monoclinic In8P7Sb (space group No. 8) was studied in HSE03, where its calculated band gap equals 0.27 eV. Within GW (G0W0@PBE), trigonal SiGe (space group No. 156) is found to have a calculated band gap of 0.85 eV. In experiments on Si0.5Ge0.5 (alloy, amorphous), the optical gap is 1.43 eV (film, hydrogenated a-Si,Ge:H, about 50 at.% Ge, magnetron sputtered, Tauc plot). rhombohedral ZnMg6O7 (space group No. 166) (+1.2% biaxial strain in the (0001) plane) was studied in DFT-LDA, where its calculated band gap equals 3.29 eV. Within HSE06@PBE, tetragonal GeWO5 (space group No. 107) (at 2 GPa) is found to have a calculated band gap of 3.66 eV. Zn5S3Se2 (space group R3m) was studied in GGA-PBEsol, where its calculated band gap equals 1.41 eV. zinc blende gallium(III) nitride (space group No. 216) (+2.4% biaxial strain in the (110) plane, other dimensions held) was studied in HSE06@PBE, where its calculated band gap equals 2.55 eV. Measurements on unstrained GaN (zincblende, F-43m) find a band gap of 3.3 eV (0 K, direct). monoclinic Ge2CO6 (space group No. 5) was studied in HSE06@PBE, where its calculated band gap equals 5.70 eV. tetragonal GaInCdSe4 (space group No. 82) (-4.5% biaxial strain in the (110) plane) was studied in PBE+SOC, where its calculated band gap equals 0.91 eV.